DFT results

formula; symmetry; case; functional; remark; result
IGZO; P2/m, monoclinic; Zn-on-Ga antisite adjacent to substitutional W on the In site, cations ordered, In site, first shell of 6 O with mean distance 2.19 Å, m_tot = 1 μB at q = +1 and 2 μB at q = 0, metastable (not lowest-energy) state at q = +1; hybrid DFT (HSE06); "from an extrapolated curve; such values missed their lab check"; "E_rel (q = 0, from the q = +1 geometry) 0.91 eV; Huang-Rhys parameter for charge state 0, from the relaxed geometry of charge state +1 20"
alpha-alumina; R3̄c, rhombohedral; substitutional Sn on the Al site, spin state with total moment 1 μB for defect charge 0 and 0 μB for defect charge -1; hybrid DFT (HSE06); "one charge is never the lowest (negative U); such values missed their lab check"; "E_rel (q = 0, from the q = -1 geometry) 1.51 eV; Huang-Rhys parameter for charge state 0, from the relaxed geometry of charge state -1 30; effective phonon energy ħΩ in charge state 0, along the 0/-1 configuration coordinate 42 meV; E_rel (q = -1, from the q = 0 geometry) 1.56 eV; Huang-Rhys parameter for charge state -1, from the relaxed geometry of charge state 0 33; effective phonon energy ħΩ in charge state -1, along the 0/-1 configuration coordinate 40 meV"
germanium-I; -; substitutional C adjacent to substitutional C, overall spin moment 0 μB when the defect charge is -2, 1 μB when it is -3, metastable arrangement when it is -2; hybrid DFT (HSE06); "the pair isn't bound at some charges; such values missed their lab check"; "E_rel (q = -2, from the q = -3 geometry) 0.13 eV; Huang-Rhys parameter for charge state -2, from the relaxed geometry of charge state -3 7.9; effective phonon energy ħΩ in charge state -2, along the -2/-3 configuration coordinate 17 meV; E_rel (q = -3, from the q = -2 geometry) 0.15 eV; Huang-Rhys parameter for charge state -3, from the relaxed geometry of charge state -2 8.3; effective phonon energy ħΩ in charge state -3, along the -2/-3 configuration coordinate 18 meV"
3C-SiC; F-43m; Ag on Si's site, net spin 2 μB at charge +1 and 3 μB at charge 0; hybrid DFT (HSE06); such values missed their lab check; "E_rel (q = +1, from the q = 0 geometry) 0.19 eV; Huang-Rhys parameter for charge state +1, from the relaxed geometry of charge state 0 2.8; effective phonon energy ħΩ in charge state +1, along the +1/0 configuration coordinate 54 meV; E_rel (q = 0, from the q = +1 geometry) 0.20 eV; Huang-Rhys parameter for charge state 0, from the relaxed geometry of charge state +1 2.8; effective phonon energy ħΩ in charge state 0, along the +1/0 configuration coordinate 57 meV"
monoclinic hafnium oxide; P2₁/c, monoclinic; N interstitial adjacent to substitutional Ti on the Hf site, overall spin moment 0 μB when the defect charge is +3, 1 μB when it is +2, metastable arrangement when it is +2; DFT (r2SCAN); "it has rearranged away from the named sites; such values missed their lab check"; "E_rel (q = +3, from the q = +2 geometry) 0.95 eV; Huang-Rhys parameter for charge state +3, from the relaxed geometry of charge state +2 19; effective phonon energy ħΩ in charge state +3, along the +3/+2 configuration coordinate 43 meV; E_rel (q = +2, from the q = +3 geometry) 0.93 eV; Huang-Rhys parameter for charge state +2, from the relaxed geometry of charge state +3 20; effective phonon energy ħΩ in charge state +2, along the +3/+2 configuration coordinate 40 meV"
Ge₄SSe₃; P1̄, triclinic; substitutional Ga on the Ge site, chemically ordered alloy, 2i lattice site, coordination shell of 1 S and 2 Se with mean radius 2.53 Å; hybrid DFT (HSE06); "a charge may not be stable; unreliable, as a larger cell changes the relaxation energy greatly; not checked against measurements"; "relaxation energy for electron capture in charge state 0 0.42 eV; average phonon energy for electron capture in charge state 0 23 meV"
diamond cubic Si; Fd-3m; Au on Si's site next to Ga on Si's site, net spin 1 μB at charge -1 and 0 μB at charge -2; HISS; such values missed their lab check; "E_rel (q = -1, from the q = -2 geometry) 0.16 eV; Huang-Rhys parameter for charge state -1, from the relaxed geometry of charge state -2 9.9; effective phonon energy ħΩ in charge state -1, along the -1/-2 configuration coordinate 16 meV; E_rel (q = -2, from the q = -1 geometry) 0.15 eV; Huang-Rhys parameter for charge state -2, from the relaxed geometry of charge state -1 9.6; effective phonon energy ħΩ in charge state -2, along the -1/-2 configuration coordinate 15 meV"
zinc-blende indium phosphide; F4̄3m, cubic; In interstitial, spin state with total moment 0 μB for defect charge +3 and 1 μB for defect charge +2; DFT (r2SCAN); such values missed their lab check; "E_rel (q = +3, from the q = +2 geometry) 0.16 eV; Huang-Rhys parameter for charge state +3, from the relaxed geometry of charge state +2 6.1; effective phonon energy ħΩ in charge state +3, along the +3/+2 configuration coordinate 25 meV; E_rel (q = +2, from the q = +3 geometry) 0.15 eV; Huang-Rhys parameter for charge state +2, from the relaxed geometry of charge state +3 5.6; effective phonon energy ħΩ in charge state +2, along the +3/+2 configuration coordinate 25 meV"
β-Ga2O3; C2/m; Co on Ga's site, on the Ga site with 6 O neighbours at a mean 2.00 Å, net spin 1 μB at charge +1 and 0 μB at charge 0; hybrid DFT (HSE06); "the spin is unsure; such values missed their lab check"; "E_rel (q = +1, from the q = 0 geometry) 0.68 eV; Huang-Rhys parameter for charge state +1, from the relaxed geometry of charge state 0 11; effective phonon energy ħΩ in charge state +1, along the +1/0 configuration coordinate 52 meV; E_rel (q = 0, from the q = +1 geometry) 0.71 eV; Huang-Rhys parameter for charge state 0, from the relaxed geometry of charge state +1 11; effective phonon energy ħΩ in charge state 0, along the +1/0 configuration coordinate 54 meV"
α-quartz SiO2; P3221; Zr on Si's site next to interstitial O, net spin 1 μB at charge -1 and 0 μB at charge -2, in a metastable form at charge -1; hybrid DFT (HSE06); such values missed their lab check; "E_rel (q = -1, from the q = -2 geometry) 1.72 eV; Huang-Rhys parameter for charge state -1, from the relaxed geometry of charge state -2 48; effective phonon energy ħΩ in charge state -1, along the -1/-2 configuration coordinate 31 meV; E_rel (q = -2, from the q = -1 geometry) 2.08 eV; Huang-Rhys parameter for charge state -2, from the relaxed geometry of charge state -1 51; effective phonon energy ħΩ in charge state -2, along the -1/-2 configuration coordinate 36 meV"
β-Si3N4; P63/m; O on N's site next to interstitial O, on the N site with 3 Si neighbours at a mean 1.73 Å, net spin 1 μB at charge 0 and 0 μB at charge -1; DFT (r2SCAN); "from an extrapolated curve; such values missed their lab check"; "E_rel (q = 0, from the q = -1 geometry) 1.27 eV; Huang-Rhys parameter for charge state 0, from the relaxed geometry of charge state -1 29"
wurtzite AlN; P63mc; Sb on N's site, net spin 3 μB at charge +3 and 2 μB at charge +2; HISS; "the spin is unsure; such values missed their lab check"; "E_rel (q = +3, from the q = +2 geometry) 0.70 eV; Huang-Rhys parameter for charge state +3, from the relaxed geometry of charge state +2 14; effective phonon energy ħΩ in charge state +3, along the +3/+2 configuration coordinate 41 meV; E_rel (q = +2, from the q = +3 geometry) 0.76 eV; Huang-Rhys parameter for charge state +2, from the relaxed geometry of charge state +3 15; effective phonon energy ħΩ in charge state +2, along the +3/+2 configuration coordinate 44 meV"
c-boron nitride; -; substitutional Ti on the B site, spin state with total moment 0 μB for defect charge +1 and 1 μB for defect charge 0; DD-r2SCAN; such values missed their lab check; "E_rel (q = +1, from the q = 0 geometry) 0.54 eV; Huang-Rhys parameter for charge state +1, from the relaxed geometry of charge state 0 4.5; effective phonon energy ħΩ in charge state +1, along the +1/0 configuration coordinate 111 meV; E_rel (q = 0, from the q = +1 geometry) 0.56 eV; Huang-Rhys parameter for charge state 0, from the relaxed geometry of charge state +1 4.6; effective phonon energy ħΩ in charge state 0, along the +1/0 configuration coordinate 113 meV"
tetragonal strontium titanate; I4/mcm, tetragonal; substitutional Os on the Ti site, spin state with total moment 1 μB for defect charge +3 and 2 μB for defect charge +2; hybrid DFT (HSE06); "depends on the cell's size; may include a distortion of the host itself; such values missed their lab check"; "E_rel (q = +3, from the q = +2 geometry) 0.83 eV; Huang-Rhys parameter for charge state +3, from the relaxed geometry of charge state +2 16; effective phonon energy ħΩ in charge state +3, along the +3/+2 configuration coordinate 42 meV; E_rel (q = +2, from the q = +3 geometry) 0.85 eV; Huang-Rhys parameter for charge state +2, from the relaxed geometry of charge state +3 16; effective phonon energy ħΩ in charge state +2, along the +3/+2 configuration coordinate 43 meV"
magnesium oxide; Fm3̄m, cubic; substitutional Hg on the Mg site, spin state with total moment 1 μB for defect charge +1 and 0 μB for defect charge 0; HISS; such values missed their lab check; "E_rel (q = +1, from the q = 0 geometry) 1.11 eV; Huang-Rhys parameter for charge state +1, from the relaxed geometry of charge state 0 17; effective phonon energy ħΩ in charge state +1, along the +1/0 configuration coordinate 58 meV; E_rel (q = 0, from the q = +1 geometry) 1.28 eV; Huang-Rhys parameter for charge state 0, from the relaxed geometry of charge state +1 19; effective phonon energy ħΩ in charge state 0, along the +1/0 configuration coordinate 62 meV"
cubic zinc sulfide; -; substitutional P on the S site, spin state with total moment 0 μB for defect charge +1 and 1 μB for defect charge 0; DFT (r2SCAN); "the spin is unsure; one charge would lose its carrier to a band; such values missed their lab check"; E_rel (q = 0, from the q = +1 geometry) 2.84 eV